{"formula": "lattice diffusion of As in Rh", "xc": "GGA-PBEsol", "remark": "the same calculation in r2SCAN missed its lab check", "energy of substitutional As relative to the lowest-energy As configuration there [eV]": 0.00, "energy of the As_Rh–V_Rh pair relative to the most stable As state there [eV]": 1.65}